V3RhAu [I4mm] by r2SCAN -> plasma frequency 2.83 eV, v$_{F}$,rms 2.31 ×10⁵ m/s, interconnect figure of merit ρλ 15.7 ×10⁻¹⁶ Ω m², min. plasma freq. 2.73 eV, Drude plasma energy (maximum over directions) 2.87 eV, resistivity–mean free path product along the best axis 15.0 ×10⁻¹⁶ Ω m²